Formula; Symmetry; Case; Theory; Remark; Result
BaSc2AgZn; I4mm; -; DFT-HSE06; -; volume 27.8 Å³ per atom
hexagonal NaAgS; P63/mmc, hexagonal; -; DFT-HSE06; -; calculated smallest direct gap 0.971 eV
trigonal HfNb3Mo2N6; P3m1, trigonal; -; DFT (LDA); -; volume 10.3 Å³ per atom
tetragonal Ga2AlPAs2; I-4m2, tetragonal; -; BEEF-vdW; -; volume 22.9 Å³ per atom
MgBr2; R-3m; -; r2SCAN+rVV10; -; volume 26.4 Å³ per atom
orthorhombic barium trisulfide; Aea2, orthorhombic; -; DFT-r2SCAN; -; energy of formation -1.28 eV per atom
BaAu2SiO3Se; P1; -; SevenNet-0 (machine-learned potential); without LO-TO splitting; top optical phonon 832 cm⁻¹
Ca2In2S5; P-3m1; +0.8% biaxial strain in the (0001) plane; rVV10; -; volume 25.9 Å³ per atom
monoclinic Mg2Cd2STe3; Cm, monoclinic; biaxially strained by -1.2% in the (001) plane; DFT-HSE06; -; calculated band gap 2.04 eV
tetragonal TaNb2Mo5; I4/mmm, tetragonal; -; HSE12+SOC; -; density of states within about 0.2 eV of the Fermi level 0.413 states/eV per atom
rhombohedral Ga2Al5As2Sb5; R3m, rhombohedral; -; DFT-PBEsol; -; calculated band gap 0.28 eV
cubic Rb2NaZnF6; Fm-3m, cubic; -; WC; -; energy of formation -2.39 eV per atom